Simulation summary

We ran transition-state theory on HSE06-D3(BJ)//r2SCAN+rVV10 on the reaction Mo(cht)(CO)3 → Mo(cht)(CO)2* + CO (Mo(cht)(CO)3 = tricarbonyl(cycloheptatriene)molybdenum) at a full inhibitor layer of butylphosphonic acid (bound by BuPO3H2 + OH* → PC4H10O3* + H2O; 3.4 per nm²) on amorphous SiO2 surface bearing 4.1 OH groups per nm² (1.45 nm² cell, gas at 10 Pa) (remark: not checked against measurements; from a constrained structure, not a true saddle; one patch of a glass that a learned potential made; the final products' energy is unknown; the slab has a lower form; with estimated vibrations) and found that its log10(r_net / s⁻¹) per site at 150 °C, competing reactions neglected is -41.5, its log10(r_net / s⁻¹) per site at 250 °C, competing reactions neglected is -33.8 and its log10(r_net / s⁻¹) per site at 350 °C, competing reactions neglected is -28.6.
We ran transition-state theory on optB88-vdW//r2SCAN+rVV10 on the reaction N-H* + HfCl4 → N-HfCl3* + HCl on TiN(111) capped with a complete NH layer in place of the next N layer (0.93 nm² cell, gas at 10 Pa) (remark: r2SCAN+rVV10 missed its lab check on sticking probabilities) and found that its log10(r_net / s⁻¹) per site at 150 °C, competing reactions neglected is 4.2, its log10(r_net / s⁻¹) per site at 250 °C, competing reactions neglected is 4.1, its log10(r_net / s⁻¹) per site at 350 °C, competing reactions neglected is 4.1 and its log10(r_net / s⁻¹) per site at 450 °C, competing reactions neglected is 4.0.
We ran transition-state theory on rev-vdW-DF2//r2SCAN+rVV10 on the reaction BuPO3H2 → O2P(OH)Bu* + H* (by O-H scission; BuPO3H2 = butylphosphonic acid) on bare (001) face of TiSi2 in the C54 structure (Strukturbericht notation) (1.57 nm² cell, gas at 10 Pa) (remark: this method missed its lab check on sticking probabilities; assumes that the H is carried off; other bonds change too; the slab has a lower form) and found that its log10(r_net / s⁻¹) per site at 150 °C, competing reactions neglected is 4.3, its log10(r_net / s⁻¹) per site at 250 °C, competing reactions neglected is 4.3, its log10(r_net / s⁻¹) per site at 350 °C, competing reactions neglected is 4.3 and its log10(r_net / s⁻¹) per site at 450 °C, competing reactions neglected is 4.2.
When the reaction [C4H9S]* + HfCl4 → Cl* + [C4H9S]HfCl3 at a full inhibitor layer of butanethiol (bound by BuSH + OH* → C4H9S* + H2O; 5.6 per nm²), less one molecule per cell, on Cu2O(100) with a bridging OH density of 5.6 nm⁻², as a model of the native oxide on Cu (1.43 nm² cell, gas at 10 Pa) is calculated with transition-state theory on r2SCAN+rVV10 (remark: not checked against measurements; from a constrained structure, not a true saddle; the true top may be higher; with estimated vibrations), the log10(r_net / s⁻¹) per site at 150 °C, competing reactions neglected is -20.1, the log10(r_net / s⁻¹) per site at 250 °C, competing reactions neglected is -16.3 and the log10(r_net / s⁻¹) per site at 350 °C, competing reactions neglected is -13.8.
When the reaction [C5H7O2]* + HfCp(NMe2)3 → NMe2* + [C5H7O2]Hf(C5H5)(NMe2)2 (HfCp(NMe2)3 = (cyclopentadienyl)tris(dimethylamido)hafnium) at a full inhibitor layer of acetylacetone (enol) (bound by Hacac + NH2* → C5H7O2* + NH3; 3.4 per nm²), less one molecule per cell, on amorphous Si3N4 with 4.3 NH2 and 4.3 NH per nm² (1.16 nm² cell, gas at 10 Pa) is calculated with transition-state theory on ωB97M-V//r2SCAN+rVV10 (remark: not checked against measurements; from a constrained structure, not a true saddle; its edge-sharing tetrahedra may be unusually reactive; one patch of a glass that a learned potential made; the final products' energy is unknown; the slab has a lower form; with estimated vibrations), the log10(r_net / s⁻¹) per site at 150 °C, competing reactions neglected is -44.3, the log10(r_net / s⁻¹) per site at 250 °C, competing reactions neglected is -36.7 and the log10(r_net / s⁻¹) per site at 350 °C, competing reactions neglected is -31.5.
We ran transition-state theory on r2SCAN+rVV10 on the reaction [C3H8N]* + Hf(NMe2)4 → NMe2* + [C3H8N]Hf(NMe2)3* (Hf(NMe2)4 = tetrakis(dimethylamido)hafnium) at a full inhibitor layer of trimethylamine (bound by NMe3 → C3H8N* + ½ H2; 3.2 per nm²), less one molecule per cell, on bare Ru(0001) slab (1.57 nm² cell, gas at 10 Pa) (remark: not checked against measurements; from a constrained structure, not a true saddle; the product can fall back, so it assumes a further step that takes 1 s; with estimated vibrations) and found that its log10(r_net / s⁻¹) per site at 150 °C, competing reactions neglected is -14.0, its log10(r_net / s⁻¹) per site at 250 °C, competing reactions neglected is -15.1 and its log10(r_net / s⁻¹) per site at 350 °C, competing reactions neglected is -15.9.
When the reaction Ru(tmm)(CO)3 → C7H5O3Ru* + H* (by C-H scission; Ru(tmm)(CO)3 = tricarbonyl(trimethylenemethane)ruthenium) at a full inhibitor layer of acetic acid (bound by AcOH → C2H3O2* + ½ H2; 7.4 per nm²), less one molecule per cell, on bare W(110) slab (1.48 nm² cell, gas at 10 Pa) is calculated with transition-state theory on r2SCAN+rVV10 (remark: not checked against measurements; a lower path may exist; assumes that the H is carried off; with estimated vibrations), the log10(r_net / s⁻¹) per site at 150 °C, competing reactions neglected is -32.6, the log10(r_net / s⁻¹) per site at 250 °C, competing reactions neglected is -27.0 and the log10(r_net / s⁻¹) per site at 350 °C, competing reactions neglected is -23.2.
We ran transition-state theory on optB88-vdW//r2SCAN+rVV10 on the reaction MoO2Cl* + H2 → MoHO2* + HCl on amorphous TiO2 with 4.1 OH per square nanometre, following O-H* + MoO2Cl2 → O-MoO2Cl* + HCl (1.46 nm² cell, gas at 10 Pa) (remark: not checked against measurements; one patch of a glass that a learned potential made; the precursor's own reaction is doubtful) and found that its log10(r_net / s⁻¹) per site at 150 °C, competing reactions neglected is -12.9, its log10(r_net / s⁻¹) per site at 250 °C, competing reactions neglected is -10.0, its log10(r_net / s⁻¹) per site at 350 °C, competing reactions neglected is -8.0 and its log10(r_net / s⁻¹) per site at 450 °C, competing reactions neglected is -6.6.
When the reaction C4H12NSi* + H2O → C4H13NOSi + H* at a full inhibitor layer of bis(dimethylamino)dimethylsilane (bound by SiMe2(NMe2)2 + H* → SiC4H12N* + C2H7N; 2.3 per nm²) on hydroxylated m-ZrO2(-111) with 4.5 × 10¹⁴ bridging OH/cm² (1.33 nm² cell, gas at 10 Pa) is calculated with transition-state theory on optB88-vdW//r2SCAN+rVV10 (remark: r2SCAN+rVV10 missed its lab check on layers' densities and losses; a higher saddle may lie on the way; with estimated vibrations), the log10(r_net / s⁻¹) per site at 150 °C, competing reactions neglected is -6.3, the log10(r_net / s⁻¹) per site at 250 °C, competing reactions neglected is -4.5, the log10(r_net / s⁻¹) per site at 350 °C, competing reactions neglected is -3.7 and the log10(r_net / s⁻¹) per site at 450 °C, competing reactions neglected is -3.1.
We ran transition-state theory on rev-vdW-DF2//r2SCAN+rVV10 on the reaction MoOF4 → MoOF3* + F* at a full inhibitor layer of aniline (bound by aniline → C6H6N* + ½ H2; 2.6 per nm²) on bare Mo(110) slab (1.54 nm² cell, gas at 10 Pa) (remark: not checked against measurements; each molecule is taken to wait as the bound ion; its electronic state is in doubt; the adsorbed precursor is ionized, so this holds only at about one per cell; the inhibitors move aside, over an unknown barrier; the product can fall back, so it assumes a further step that takes 1 s; the top may be a constrained point on the way into the layer; with estimated vibrations) and found that its log10(r_net / s⁻¹) per site at 250 °C, competing reactions neglected is -4.6, its log10(r_net / s⁻¹) per site at 400 °C, competing reactions neglected is -5.8 and its log10(r_net / s⁻¹) per site at 550 °C, competing reactions neglected is -7.1.
When the reaction MoO2Cl2 → MoO2Cl* + Cl* at a full inhibitor layer of butylphosphonic acid (bound by BuPO3H2 + OH* → PC4H10O3* + H2O; 3.3 per nm²) on amorphous HfO2 with 6.7 OH per nm² (1.19 nm² cell, gas at 10 Pa) is calculated with transition-state theory on ωB97M-V//r2SCAN+rVV10 (remark: not checked against measurements; an unconfirmed saddle; one patch of a glass that a learned potential made; the product can fall back, so it assumes a further step that takes 1 s; with estimated vibrations), the log10(r_net / s⁻¹) per site at 250 °C, competing reactions neglected is -4.6, the log10(r_net / s⁻¹) per site at 400 °C, competing reactions neglected is -6.7 and the log10(r_net / s⁻¹) per site at 550 °C, competing reactions neglected is -7.9.
We ran transition-state theory on rev-vdW-DF2//r2SCAN+rVV10 on the reaction Ru(tmm)(CO)3 → Ru(tmm)(CO)2* + CO* (Ru(tmm)(CO)3 = tricarbonyl(trimethylenemethane)ruthenium) at a full inhibitor layer of acetylacetone (enol) (bound by Hacac → C5H7O2* + ½ H2; 2.7 per nm²) on bare Co(0001) slab (1.47 nm² cell, gas at 10 Pa) (remark: not checked against measurements; from a constrained structure, not a true saddle; the inhibitors move aside, over an unknown barrier; the product can fall back, so it assumes a further step that takes 1 s; with estimated vibrations) and found that its log10(r_net / s⁻¹) per site at 150 °C, competing reactions neglected is -17.6, its log10(r_net / s⁻¹) per site at 250 °C, competing reactions neglected is -14.5 and its log10(r_net / s⁻¹) per site at 350 °C, competing reactions neglected is -14.0.
We ran transition-state theory on rev-vdW-DF2//r2SCAN+rVV10 on the reaction Si-H* + Hf(NMe2)4 → Si-Hf(NMe2)3* + HNMe2 (Hf(NMe2)4 = tetrakis(dimethylamido)hafnium) at a full inhibitor layer of butylphosphonic acid (bound by BuPO3H2 + H* → PC4H10O3* + H2; 5.1 per nm²), less one molecule per cell, on 2×1-reconstructed Si(100) with both atoms of each dimer terminated by one H apiece (1.18 nm² cell, gas at 10 Pa) (remark: not checked against measurements; a structure isn't fully relaxed; a surface atom is drawn up, over an unknown barrier; from a constrained structure, not a true saddle; its electronic state is in doubt; other bonds change too; the final products' energy is unknown; with estimated vibrations) and found that its log10(r_net / s⁻¹) per site at 150 °C, competing reactions neglected is -80.8, its log10(r_net / s⁻¹) per site at 250 °C, competing reactions neglected is -66.5 and its log10(r_net / s⁻¹) per site at 350 °C, competing reactions neglected is -56.8.
We ran transition-state theory on HSE06-D3(BJ)//r2SCAN+rVV10 on the reaction O-H* + Ru(EtCp)2 → O-Ru(EtCp)* + EtCpH (Ru(EtCp)2 = bis(ethylcyclopentadienyl)ruthenium) at a full inhibitor layer of trimethoxy(propyl)silane (bound by Si(nPr)(OMe)3 + H* → SiC5H13O2* + CH4O; 2.0 per nm²), less one molecule per cell, on native oxide of tungsten, modeled as amorphous WO3 with 4.1 OH per nm² (1.46 nm² cell, gas at 10 Pa) (remark: not checked against measurements; from a constrained structure, not a true saddle; one patch of a glass that a learned potential made; with estimated vibrations) and found that its log10(r_net / s⁻¹) per site at 150 °C, competing reactions neglected is -5.9, its log10(r_net / s⁻¹) per site at 250 °C, competing reactions neglected is -3.9 and its log10(r_net / s⁻¹) per site at 350 °C, competing reactions neglected is -2.9.
When the reaction Hf(NEtMe)4 → Hf(NEtMe)3* + NEtMe* (Hf(NEtMe)4 = tetrakis(ethylmethylamido)hafnium) on bare amorphous Al2O3 surface (1.11 nm² cell, gas at 10 Pa) is calculated with transition-state theory on r2SCAN+rVV10 (remark: this method missed its lab check on sticking probabilities; an unconfirmed saddle; crowded by its periodic images; includes a rearrangement of the surface; one patch of a glass that a learned potential made; the product can fall back, so it assumes a further step that takes 1 s; with estimated vibrations), the log10(r_net / s⁻¹) per site at 150 °C, competing reactions neglected is -12.8, the log10(r_net / s⁻¹) per site at 250 °C, competing reactions neglected is -10.1, the log10(r_net / s⁻¹) per site at 350 °C, competing reactions neglected is -8.2 and the log10(r_net / s⁻¹) per site at 450 °C, competing reactions neglected is -6.9.
When the reaction O-[C5H13O2Si]* + MoO2Cl2 → O-MoOCl2(O[C5H13O2Si])* at a full inhibitor layer of trimethoxy(propyl)silane (bound by Si(nPr)(OMe)3 + H* → SiC5H13O2* + CH4O; 1.6 per nm²) on amorphous Ta2O5 surface bearing 4.7 OH groups per nm² (1.27 nm² cell, gas at 10 Pa) is calculated with transition-state theory on rev-vdW-DF2//r2SCAN+rVV10 (remark: not checked against measurements; one patch of a glass that a learned potential made; the product can fall back, so it assumes a further step that takes 1 s; the slab has a lower form; with estimated vibrations), the log10(r_net / s⁻¹) per site at 250 °C, competing reactions neglected is -8.7, the log10(r_net / s⁻¹) per site at 400 °C, competing reactions neglected is -9.9 and the log10(r_net / s⁻¹) per site at 550 °C, competing reactions neglected is -10.6.